Calculated properties

| formula | space group | method | result |
|---|---|---|---|
| Cs2NaCuCl6 | Fm-3m | r2SCAN+rVV10 shifted to the HSE06 gap | static refractive index n(0) 2.07; ε_∞ 4.30; real part of the complex refractive index at 589 nm 2.92; direct-transition absorption onset at α = 1 × 10⁴ cm⁻¹ 1.61 eV; calculated energy difference ΔE (absorption onset minus band gap) 0.17 eV; direct-transition absorption onset at α = 10 × 10⁴ cm⁻¹ 1.90 eV |
| LaMoN3 | Pm | r2SCAN shifted to the HSE06 gap | static refractive index n(0) 3.23; ε_∞ 10.5; real part of the complex refractive index at 589 nm 3.78; birefringence in the long-wavelength limit 0.439; Δn at 589 nm 0.945; direct-transition absorption onset at α = 1 × 10⁴ cm⁻¹ 1.92 eV |
| RbGaBr3 | P2_1/c | r2SCAN+rVV10 shifted to the HSE06 gap | static refractive index n(0) 1.80; ε_∞ 3.23; real part of the complex refractive index at 589 nm 1.84; birefringence in the long-wavelength limit 0.016; Δn at 589 nm 0.014; ν_d 24 |
| Sr-åkermanite (Sr2MgSi2O7) | P-421m | r2SCAN shifted to the HSE06 gap | static refractive index n(0) 1.63; ε_∞ 2.65; real part of the complex refractive index at 589 nm 1.64; birefringence in the long-wavelength limit 0.012; Δn at 589 nm 0.013; ν_d 67 |
| In2HfI2Cl4 | C2/m | r2SCAN+rVV10 shifted to the HSE06 gap | static refractive index n(0) 2.16; ε_∞ 4.67; real part of the complex refractive index at 589 nm 2.28; birefringence in the long-wavelength limit 0.240; Δn at 589 nm 0.310; ν_d 12 |
| ErW(CN)8·4H2O | P4/nmm | r2SCAN+rVV10 shifted to the HSE06 gap | static refractive index n(0) 1.70; ε_∞ 2.90; real part of the complex refractive index at 589 nm 1.24; birefringence in the long-wavelength limit 0.009; Δn at 589 nm 0.699; direct-transition absorption onset at α = 1 × 10⁴ cm⁻¹ 2.01 eV |
| AlAsS4 | P222 | r2SCAN+rVV10 shifted to the HSE06 gap | static refractive index n(0) 2.16; ε_∞ 4.68; real part of the complex refractive index at 589 nm 2.25; birefringence in the long-wavelength limit 0.118; Δn at 589 nm 0.123; ν_d 16 |
| K3PmHo2S6 | C2/m | r2SCAN+rVV10 shifted to the HSE06 gap | static refractive index n(0) 2.16; ε_∞ 4.67; real part of the complex refractive index at 589 nm 2.26; birefringence in the long-wavelength limit 0.107; Δn at 589 nm 0.135; ν_d 15 |
| BaY2ZnO5 | Pnma | r2SCAN shifted to the HSE06 gap | static refractive index n(0) 1.98; ε_∞ 3.92; real part of the complex refractive index at 589 nm 2.01; birefringence in the long-wavelength limit 0.017; Δn at 589 nm 0.018; ν_d 42 |
| Ag5IF4 | C2/m | r2SCAN shifted to the HSE06 gap | static refractive index n(0) 2.26; ε_∞ 5.12; real part of the complex refractive index at 589 nm 2.44; birefringence in the long-wavelength limit 0.104; Δn at 589 nm 0.318; direct-transition absorption onset at α = 1 × 10⁴ cm⁻¹ 1.92 eV |
| Rb3AgCr2O8 | P-3m1 | r2SCAN shifted to the HSE06 gap | static refractive index n(0) 1.96; ε_∞ 3.83; real part of the complex refractive index at 589 nm 2.03; birefringence in the long-wavelength limit 0.005; Δn at 589 nm 0.003; ν_d 17 |
| Tl2Ba(CO3)2 | R-3m | r2SCAN shifted to the HSE06 gap | static refractive index n(0) 1.85; ε_∞ 3.42; real part of the complex refractive index at 589 nm 1.89; birefringence in the long-wavelength limit 0.174; Δn at 589 nm 0.190; ν_d 29 |